DFT results

- CaGd2Al2O7 (I4/mmm, No. 139): r2SCAN meta-GGA net moment 0.0 μB per atom
- TmPtGa (Pnma, No. 62): r2SCAN meta-GGA (remark: 4f moments left out) net moment 0.0 μB per atom
- RaPd2Bi2 (P4/nmm, No. 129): r2SCAN meta-GGA net moment 0.0 μB per atom
- BiTeF (P3m1, No. 156): vdW-DF3-opt2 net moment 0.0 μB per atom
- CsB3O5 (P212121, No. 19): r2SCAN meta-GGA net moment 0.0 μB per atom
- LuRu3Si2 (P6/mmm): r2SCAN meta-GGA (remark: the magnetic order is undecided) net moment 0.2 μB per atom
- Re2Al3Ge (Amm2): r2SCAN meta-GGA net moment 0.1 μB per atom
- KNaSe2S (P21, No. 4): r2SCAN+rVV10 net moment 0.0 μB per atom